First-principles data

formula & symmetry & system & method & remark & ionization potential (IP) [eV] \\
\hline
tetragonal γ-LiAlO₂ & - & (001) surface, slab thickness = 6.3 Å & revPBE+D3(BJ) & - & 6.27 \\
ordered GaSe₀.₅S₀.₅ & R3m, #160 & atomically thin sheet, thickness of 4 layers & PBE+D3(BJ) & doubtful & 5.84 \\
HfZr3Se8 & P-3m1 & sheet, 2 layers & PBE0@PBE & - & 6.30 \\
SnGe2 & P-3m1 & (11-20) surface, 8.6 Å film, hydrogen-capped & LDA & - & 4.37 \\
WSSe & P3̄m1, #164 & atomically thin sheet, thickness of 3 layers & HSE06@PBE & doubtful & 4.65 \\
MnSeO3 & Pnma & (100) surface, 12.0 Å film & MS2 & not the ground state & 5.64 \\
InBr3 & C2/m & sheet, 1 layer & HSE06@PBE & doubtful: the k-points may have missed a band edge, or a crossing of bands & 8.12 \\
GeSiN2O & Cm & (010) surface, 6.0 Å film & PBE & - & 6.54 \\
wurtzite BN & - & (112̄0) surface, slab thickness = 8.9 Å & PBEsol & - & 6.68 \\
2H-WTe₂ & - & atomically thin sheet, thickness of 2 layers & r²SCAN & - & 4.76 \\
Ga₂AlP₂As & P3m1, #156 & (112̄0) surface, slab thickness = 3.9 Å & r²SCAN & - & 5.87 \\
Mg2ZnO3 & Immm & (001) surface, 4.5 Å film & HSE06 & - & 4.74 \\
In₂Ga₂P₃Bi & Cm, #8 & (010) surface, slab thickness = 6.1 Å & PBEsol & - & 4.82 \\
monoclinic HfO₂ & P2₁/c, #14 & (001) surface, slab thickness = 5.3 Å & HSE06@PBE & - & 8.32 \\
ordered InAs₀.₂Sb₀.₈ & I4̄m2, #119 & (100) surface, slab thickness = 4.7 Å & r²SCAN & - & 5.03 \\
ordered Cs₀.₅Rb₀.₅I & - & (112̄0) thin film, roughly 11 Å in thickness, a {110} face of the cubic parent, outermost rubidium substituted with thallium & r²SCAN & - & 5.59 \\